Calculated properties

orthorhombic BDyO3 in P2_12_12_1 / DFT (PBE) (remark: 4f moments left out) / net moment: 0.00 μB/atom
orthorhombic Fe4Te5Tl in Pmm2 / r2SCAN meta-GGA / net moment: 0.00 μB/atom